{"compound": "AlSCl", "space_group": "C2/m, no. 12", "method": "HSE06+BSE", "lowest direct exciton binding energy [eV]": 0.704, "n(589 nm) with excitonic effects": 2.080}
{"compound": "orthorhombic lanthanum yttrium oxide", "method": "GW (G0W0 from PBEsol)", "calculated minimum direct band gap [eV]": 7.481}